| crystal | case | method | energy of substitution [eV] |
|---|---|---|---|
| A15 Nb3Ge | Ta dopant on a Nb site, 1 in 24 | PBEsol | 0.18 |